Crystal  Symmetry  Case  Theory  Remark  Result
beta-Si₃N₄  -  Oᵢ–P_Si, charge 0, spin 1/2, about Cs symmetry, nucleus: N with 3 Si at 1.74 to 1.75 Å, 2.8 Å from the atom with the most spin, mean of 2 alike  PBEsol on HSE06 geometries  -  a_iso(¹⁴N) 4.66 MHz; ¹⁴N anisotropic hyperfine constant b (A∥ = a + 2b) 4.74 MHz; quadrupolar coupling constant C_Q for nitrogen-14 -1.53 MHz; site spin magnetisation (Voronoi-cell integration) 0.088 electrons
rhombohedral LiNbO₃  R3c, No. 161  point defect Crᵢ  HSE  a lower state may be missing; the guest may have taken a host atom's site; this method missed its lab check on levels  emission FWHM at 300 K for electron capture in charge state +4 0.73 eV
Pt₅AgSi  P4/mmm, No. 123  -  TASK  not checked against measurements  spin-summed Fermi surface area 36.2 Å⁻²; mean Fermi velocity v_F 6.62 ×10⁵ m/s; g(E_F), electronic density of states per atom at the Fermi level 0.665 states/(eV atom)
SrHfO₃ (perovskite, 8 f.u.) with 1 Sc-for-Hf and 1 Nb-for-Hf substitutions  -  lowest arrangement found, stress-free, space group P-1, pseudocubic axes a ≤ b ≤ c, single domain at 0 K and fixed strain  r2SCAN+rVV10 with PBEsol's Born charges and ε∞  this method missed its lab check  lowest principal static k-value 29.9; second-largest principal static dielectric constant 31.4; maximum principal static relative permittivity 36.9